Simulation summary

a-InGaZnO₄ with 6.9 surface OH sites per nm², band of the wag of CH2 bonded to C and N (mixed with the umbrella of CH3 bonded to C; 2 modes per cell) at the reacting site before the step O-SiH2(NEt2)* + H2O → O-SiH2(OH)* + HNEt2 (earlier: SiH2(NEt2)2 binds at O-H and loses NEt2 as HNEt2), simulation cell of 1.2 nm² by r²SCAN+rVV10 (remark: such values missed their lab check in r2SCAN+rVV10; one small patch, and a learned potential made the glass) => harmonic wavenumber of the band's lowest mode 1368 cm-1, harmonic wavenumber of the band's highest mode 1399 cm-1
clean Ir(111), band of the rock of CH3 bonded to N (the 4th highest in wavenumber of 4 such; 5 modes per cell) at the reacting site after the step Hf(NMe2)4 → Hf(NMe2)3* + NMe2*, simulation cell of 1.0 nm² by r²SCAN+rVV10 (remark: such values missed their lab check in r2SCAN+rVV10; the product may have lower forms) => harmonic wavenumber of the band's lowest mode 1075 cm-1, harmonic wavenumber of the band's highest mode 1092 cm-1
clean Ru(0001), band of the antisymmetric Ru-N stretch of NH bonded to three Ru (2 modes per cell) at the reacting site after the step NH2* → NH* + H* (earlier: NH2 is adsorbed alone), simulation cell of 1.0 nm² by r²SCAN+rVV10 (remark: such values missed their lab check in r2SCAN+rVV10; the product may have lower forms) => harmonic wavenumber of the band's lowest mode 463 cm-1, harmonic wavenumber of the band's highest mode 469 cm-1
clean Si0.25Ge0.75(001)-2×1, band of the antisymmetric deformation of CH3 bonded to Si (2 modes per cell) at the reacting site after the step SiH3CH3(g) → SiH2CH3* + H* (at the two atoms of one dimer (bare Si and bare Si)), 2.5 nm² cell by r²SCAN+rVV10 (remark: the product may have lower forms) => harmonic wavenumber of the band's lowest mode 1438 cm-1, harmonic wavenumber of the band's highest mode 1443 cm-1
a-SiO₂ with 4.1 surface OH sites per nm², band of the Si-O stretch of OH bonded to Si (mixed with the motion of the slab's own bonds; 4 modes per cell) at the reacting site before the step O-H* + SiMe3(NC4H8) → O-SiMe2(NC4H8)* + CH4, simulation cell of 1.5 nm² by r²SCAN+rVV10 (remark: such values missed their lab check in r2SCAN+rVV10; one small patch, and a learned potential made the glass) => harmonic wavenumber of the band's lowest mode 947 cm-1, harmonic wavenumber of the band's highest mode 987 cm-1, harmonic wavenumber (as seen by a field normal to the surface) 978 cm-1, harmonic wavenumber (as seen by a field parallel to the surface) 970 cm-1
clean W(110), band of the antisymmetric W-O stretch of O bonded to three W (2 modes per cell) at the reacting site after the step MoO2Cl2 → MoOCl2* + O*, simulation cell of 1.1 nm² by r²SCAN+rVV10 (remark: such values missed their lab check in r2SCAN+rVV10; the product may have lower forms) => harmonic wavenumber of the band's lowest mode 378 cm-1, harmonic wavenumber of the band's highest mode 398 cm-1
hydroxylated anatase TiO₂(001), with 4.7 terminal OH per nm², band of the O-H stretch of weakly hydrogen-bonded OH bonded to Ti (2 modes per cell), simulation cell of 1.3 nm² by r²SCAN+rVV10 (remark: such values missed their lab check in r2SCAN+rVV10; the real surface's full reconstruction is left out) => harmonic wavenumber of the band's lowest mode 3575 cm-1, harmonic wavenumber of the band's highest mode 3590 cm-1
hydroxylated MgO(111), with 13.1 bridging OH per nm², band of the O-H stretch of OH bonded to three Mg (9 modes per cell) at the reacting site before the step O-H* + Hf(NMe2)4 → O-Hf(NMe2)3* + HNMe2, 0.9 nm² cell by r²SCAN+rVV10 (remark: such values missed their lab check in r2SCAN+rVV10) => harmonic wavenumber of the band's lowest mode 3899 cm-1, harmonic wavenumber of the band's highest mode 3904 cm-1
H-saturated Si(100)-2×1 (two H per dimer, one on each Si), band of the Hf-N stretch of N bonded to two C and Hf (mixed with the rock of CH3 bonded to C; 3 modes per cell) at the reacting site after the step Si-H* + Hf(NEtMe)4 → Si-Hf(NEtMe)3* + HNEtMe, simulation cell of 1.2 nm² by r²SCAN+rVV10 (remark: the product may have lower forms) => harmonic wavenumber of the band's lowest mode 573 cm-1, harmonic wavenumber of the band's highest mode 583 cm-1
α-Al₂O₃(0001) (hydroxylated, bridging OH: 15.3 nm⁻²), band of the umbrella of CH3 bonded to N (2 modes per cell) at the reacting site before the step O-H* + O-SiMe2(NMe2)* → (O)2SiMe2* + HNMe2 (earlier: SiMe2(NMe2)2 binds at O-H and loses NMe2 as HNMe2), simulation cell of 1.4 nm² by r²SCAN+rVV10 (remark: such values missed their lab check in r2SCAN+rVV10) => harmonic wavenumber of the band's lowest mode 1425 cm-1, harmonic wavenumber of the band's highest mode 1452 cm-1
hydroxylated (001) surface of monoclinic ZrO₂ with 7.5 bridging OH groups per nm², band of the rock of CH3 bonded to Si (the highest in wavenumber of 3 such; 3 modes per cell) at the reacting site after the step O-H* + SiMe3(NMe2) → O-SiMe3* + HNMe2, simulation cell of 1.1 nm² by r²SCAN+rVV10 (remark: such values missed their lab check in r2SCAN+rVV10; the product may have lower forms) => harmonic wavenumber of the band's lowest mode 828 cm-1, harmonic wavenumber of the band's highest mode 859 cm-1, harmonic wavenumber (as seen by a field normal to the surface) 844 cm-1, harmonic wavenumber (as seen by a field parallel to the surface) 854 cm-1
Si0.5Ge0.5(100)-(2×1), with one H on each dimer atom, band of the antisymmetric deformation of CH3 bonded to N (the lower in wavenumber of 2 such; 2 modes per cell) at the reacting site after the step Si-H* + Hf(NEtMe)4 → Si-Hf(NEtMe)3* + HNEtMe, 1.2 nm² cell by r²SCAN+rVV10 (remark: one random arrangement of the alloy; the product may have lower forms) => harmonic wavenumber of the band's lowest mode 1421 cm-1, harmonic wavenumber of the band's highest mode 1444 cm-1
Mo(110)-(2×1)-O with O in threefold hollows at half-monolayer coverage, band of the rock of CH3 bonded to Si (the highest in wavenumber of 3 such; 3 modes per cell) at the reacting site after the step SiMe3(NMe2) → SiMe3* + NMe2*, simulation cell of 1.1 nm² by r²SCAN+rVV10 (remark: such values missed their lab check in r2SCAN+rVV10; the product may have lower forms) => harmonic wavenumber of the band's lowest mode 841 cm-1, harmonic wavenumber of the band's highest mode 853 cm-1
a-Si₃N₄ surface (4.3 NH₂ nm⁻², 4.3 NH nm⁻²), band of the umbrella of CH3 bonded to N (6 modes per cell) at the reacting site after the step N-H* + Hf(NMe2)4 → N-Hf(NMe2)3* + HNMe2, simulation cell of 1.2 nm² by r²SCAN+rVV10 (remark: such values missed their lab check in r2SCAN+rVV10; one small patch, and a learned potential made the glass; the product may have lower forms) => harmonic wavenumber of the band's lowest mode 1413 cm-1, harmonic wavenumber of the band's highest mode 1447 cm-1
fluorinated β-Ga2O3(010), with 2.9 terminal F and 8.7 bridging F per nm², band of the antisymmetric Ga-F stretch of F bonded to two Ga (4 modes per cell), simulation cell of 1.4 nm² by r²SCAN+rVV10 (remark: such values missed their lab check in r2SCAN+rVV10; noisy force constants) => harmonic wavenumber of the band's lowest mode 542 cm-1, harmonic wavenumber of the band's highest mode 552 cm-1
GaN(0001), with NH2 on three in four of the top Ga atoms and NH3 on the rest, band of the Ga-N stretch of NH2 bonded to Ga (mixed with the torsion of NH2 bonded to Ga; 11 modes per cell), 1.0 nm² cell by r²SCAN+rVV10 (remark: the slab has an unscreened polarization field) => harmonic wavenumber of the band's lowest mode 525 cm-1, harmonic wavenumber of the band's highest mode 587 cm-1, harmonic wavenumber (as seen by a field normal to the surface) 587 cm-1, harmonic wavenumber (as seen by a field parallel to the surface) 535 cm-1
hydroxylated m-HfO₂(1̄11) with 2.3 terminal and 2.3 bridging OH groups per nm², band of the O-H stretch of OH bonded to two Hf (2 modes per cell) at the reacting site before the step O-H* + RuCp2 → O-Ru(C5H5)* + CpH, simulation cell of 1.3 nm² by r²SCAN+rVV10 (remark: such values missed their lab check in r2SCAN+rVV10) => harmonic wavenumber of the band's lowest mode 3754 cm-1, harmonic wavenumber of the band's highest mode 3764 cm-1
clean Ge(001)-2×1, band of the Si-H stretch of SiH2 bonded to C and Ge (2 modes per cell) at the reacting site after the step SiH3CH3(g) → SiH2CH3* + H* (at the two atoms of one dimer (bare Ge and bare Ge)), 2.6 nm² cell by r²SCAN+rVV10 (remark: the product may have lower forms) => harmonic wavenumber of the band's lowest mode 2178 cm-1, harmonic wavenumber of the band's highest mode 2199 cm-1, harmonic wavenumber (as seen by a field normal to the surface) 2198 cm-1, harmonic wavenumber (as seen by a field parallel to the surface) 2184 cm-1